* In₂O₃ with an amorphous structure, In atom (neighbours O at 2.09, 2.13, 2.14, 2.16, 2.28 and 2.60 Å; nearest metal In at 3.23 Å), defect-free, quenched sample 4: LAK ΔSCF on r2SCAN geometries (remark: not checked against measurements; a learned potential made the glass) core-level In 3d binding-energy shift (relative to its element's mean in the defect-free film) 0.14 eV
* InGaZnO₄ (amorphous, low density, 5.24 g/cm³), In atom (neighbours O at 2.08, 2.09, 2.16 and 2.16 Å; H at 1.87 Å; nearest metal Ga at 3.17 Å; 1.87 Å from the defect) at an O vacancy holding one H (charge +1; as H on metal; the missing O was bonded to 2 In and 1 Ga; nearest metals In at 2.0 Å, Ga at 2.0 Å, In at 2.1 Å, Ga at 3.0 Å and In at 3.5 Å): LAK ΔSCF on r2SCAN geometries (remark: not checked against measurements; a learned potential made the glass; without the cell's charged background, about 0.2 eV higher per unit of positive charge) core-level In 3d binding-energy shift (relative to its element's mean in the defect-free film) 0.10 eV
* amorphous indium gallium zinc oxide with an atomic ratio of In:Ga:Zn = 1:1:2, In atom (with a share of the trapped electrons; neighbours O at 2.14, 2.15, 2.29 and 2.31 Å; nearest metal In at 2.80 Å; 5.02 Å from the defect) at interstitial H (charge -1; as a hydroxyl; nearest metals Ga at 2.4 Å, In at 2.6 Å, Zn at 2.9 Å, Ga at 3.1 Å and Ga at 3.3 Å): r2SCAN ΔSCF (remark: not checked against measurements; a learned potential made the glass; metals trap two of the electrons, and in HSE06 such forms are almost never as stable as charge +1; includes a lasting rearrangement of the glass; without the cell's charged background, about 0.2 eV higher per unit of positive charge) core-level In 3d binding-energy shift (relative to its element's mean in the defect-free film) -0.32 eV
* amorphous indium gallium zinc oxide with an atomic ratio of In:Ga:Zn = 4:2:3, In atom (neighbours O at 2.06, 2.06, 2.12, 2.19 and 2.22 Å; nearest metal Zn at 3.00 Å; 2.7 Å from the defect) at interstitial H (charge +1; as a hydroxyl; nearest metals In at 2.6 Å, In at 2.7 Å, Zn at 2.9 Å, In at 3.2 Å and In at 3.3 Å): LAK ΔSCF on r2SCAN geometries (remark: not checked against measurements; a learned potential made the glass; without the cell's charged background, about 0.2 eV higher per unit of positive charge) core-level In 3d binding-energy shift (relative to its element's mean in the defect-free film) 0.39 eV
* amorphous indium gallium zinc oxide with an atomic ratio of In:Ga:Zn = 10:1:1, In atom (neighbours O at 2.01, 2.05, 2.08, 2.26 and 2.34 Å; nearest metal In at 3.27 Å; 2.51 Å from the defect) at an O vacancy (charge +2; the missing O was bonded to 3 In and 1 Zn; nearest metals In at 2.5 Å, In at 2.5 Å, In at 2.6 Å, Zn at 2.7 Å and In at 3.3 Å): HSE06 ΔSCF on r2SCAN geometries (remark: not checked against measurements; a learned potential made the glass; without the cell's charged background, about 0.2 eV higher per unit of positive charge) core-level In 3d binding-energy shift (relative to its element's mean in the defect-free film) 0.19 eV
* amorphous indium-zinc oxide (5:1 In:Zn), In atom (with a share of the trapped electrons; neighbours O at 2.12, 2.16 and 2.23 Å; nearest metal In at 2.84 Å; 2.12 Å from the defect) at an O vacancy (charge 0; the missing O was bonded to 4 In; nearest metals In at 2.1 Å, In at 2.2 Å, In at 2.6 Å, In at 2.7 Å and Zn at 3.3 Å): r2SCAN ΔSCF (remark: not checked against measurements; a learned potential made the glass; the structure isn't a minimum in HSE06) core-level In 3d binding-energy shift (relative to its element's mean in the defect-free film) 0.01 eV
* amorphous indium gallium zinc oxide with an atomic ratio of In:Ga:Zn = 4:1:1, In atom (neighbours O at 2.02, 2.11 and 2.21 Å; H at 1.75 Å; nearest metal In at 3.19 Å; 1.75 Å from the defect) at an O vacancy holding one H (charge -1; as H on metal; the missing O was bonded to 3 In and 1 Ga; nearest metals In at 2.2 Å, In at 2.2 Å, Ga at 2.6 Å, In at 2.9 Å and In at 3.0 Å): LAK ΔSCF on r2SCAN geometries (remark: not checked against measurements; a learned potential made the glass; metals trap two of the electrons, and in HSE06 such forms are almost never as stable as charge +1; includes a lasting rearrangement of the glass; without the cell's charged background, about 0.2 eV higher per unit of positive charge) core-level In 3d binding-energy shift (relative to its element's mean in the defect-free film) 0.22 eV
* amorphous In-Ga-Zn oxide (In:Ga:Zn = 1:2:1), In atom (with a share of the trapped electrons; neighbours O at 2.07, 2.15, 2.41 and 2.58 Å; nearest metal Ga at 2.64 Å; 1.35 Å from the defect) at an O vacancy (charge 0; the missing O was bonded to 3 In and 1 Ga; nearest metals In at 1.3 Å, Ga at 2.0 Å, In at 2.4 Å, In at 2.5 Å and Zn at 3.1 Å): LAK ΔSCF on r2SCAN geometries (remark: not checked against measurements; a learned potential made the glass) core-level In 3d binding-energy shift (relative to its element's mean in the defect-free film) 0.14 eV
* amorphous indium gallium zinc oxide with an atomic ratio of In:Ga:Zn = 3:1:1, In atom (neighbours O at 2.04, 2.22, 2.23, 2.32 and 2.43 Å; H at 1.80 Å; nearest metal Ga at 2.93 Å; 1.8 Å from the defect) at an O vacancy holding one H (charge +1; as H on metal; the missing O was bonded to 2 In and 1 Zn; nearest metals In at 1.8 Å, Zn at 1.9 Å, In at 2.1 Å, In at 3.3 Å and Zn at 3.4 Å): LAK ΔSCF on r2SCAN geometries (remark: not checked against measurements; a learned potential made the glass; includes a lasting rearrangement of the glass; without the cell's charged background, about 0.2 eV higher per unit of positive charge) core-level In 3d binding-energy shift (relative to its element's mean in the defect-free film) 0.14 eV
* amorphous In-Ga-Zn oxide (In:Ga:Zn = 2:1:1), nearest metal to an H on metal at an O vacancy holding one H (charge +1): HSE06 ΔSCF on r2SCAN geometries (remark: not checked against measurements; a learned potential made the glass; without the cell's charged background, about 0.2 eV higher per unit of positive charge; some sites include a lasting rearrangement of the glass) core-level In 3d binding-energy shift (relative to its element's mean in the defect-free film, mean over 7 sites where that is In) 0.16 eV, core-level In 3d binding-energy shift (relative to its element's mean in the defect-free film, lowest of 7 sites where that is In) -0.15 eV, core-level In 3d binding-energy shift (relative to its element's mean in the defect-free film, highest of 7 sites where that is In) 0.37 eV, core-level Zn 2p binding-energy shift (relative to its element's mean in the defect-free film, mean over 6 sites where that is Zn) 0.43 eV, core-level Zn 2p binding-energy shift (relative to its element's mean in the defect-free film, lowest of 6 sites where that is Zn) 0.18 eV, core-level Zn 2p binding-energy shift (relative to its element's mean in the defect-free film, highest of 6 sites where that is Zn) 0.85 eV
* amorphous indium-gallium oxide (1:5 In:Ga), In atom (with a share of the trapped electrons; neighbours O at 2.11, 2.17, 2.28, 2.28 and 2.46 Å; nearest metal Ga at 2.81 Å; 2.15 Å from the defect) at an O vacancy (charge 0; the missing O was bonded to 1 In and 3 Ga; nearest metals Ga at 1.3 Å, In at 2.2 Å, Ga at 2.4 Å, Ga at 3.0 Å and In at 3.5 Å): r2SCAN ΔSCF (remark: not checked against measurements; a learned potential made the glass) core-level In 3d binding-energy shift (relative to its element's mean in the defect-free film) -0.46 eV
* zinc-blende InP, H interstitial adjacent to a P-site vacancy, charge 0, atom: In with 3 P at 2.59 to 2.72 Å and 1 In at 3.07 Å, 2.2 Å from the defect: PBEsol ΔSCF on r2SCAN geometries (remark: such values missed their lab check, which had only other elements; one k-point can split like atoms by about 0.3 eV) core-level In 3d binding-energy shift (relative to the perfect crystal) -0.19 eV